DFT results

C11H9F3N2O3 (#2)
functional: r2SCAN+rVV10
energy of formation: -0.4 eV/atom

TaO2 (I41/a)
functional: r²SCAN
shear modulus: 96.9 GPa
Young's modulus: 258 GPa
Poisson ratio: 0.33
density: 10.1 g/cm³
hydrostatic bulk modulus: 251 GPa
universal anisotropy index: 0.33
experiment: TaO2 (tetragonal, rutile-related): density = 10.4 g/cm³